Calculated properties

r²SCAN predicts that AgBiCr2O8 in P-3m1 has an average QTAIM atomic volume of Ag of 18.0 Å3, an average QTAIM atomic volume of Bi of 18.2 Å3, an average QTAIM atomic volume of Cr of 7.2 Å3 and an average QTAIM atomic volume of O of 16.6 Å3.
r²SCAN predicts that tetragonal Gd2 Mg1 O2 Se2 in P4$_2$/nmc, tetragonal has an average QTAIM atomic volume of Gd of 15.8 Å3, an average QTAIM atomic volume of Mg of 6.7 Å3, an average QTAIM atomic volume of O of 12.5 Å3 and an average QTAIM atomic volume of Se of 38.1 Å3.